{"compound": "C3I6", "space_group": "#2", "method": "rVV10", "volume [Å³/atom]": 31}
{"compound": "LuInCl6", "space_group": "C2", "method": "PET-MAD-S 1.6+D3(BJ) (machine-learned potential)", "volume [Å³/atom]": 28}
{"compound": "NbRh2", "space_group": "#227", "method": "DFT (LDA)", "volume [Å³/atom]": 15}
{"compound": "Al5S4Si", "space_group": "#87", "method": "DFT (LDA)", "volume [Å³/atom]": 17}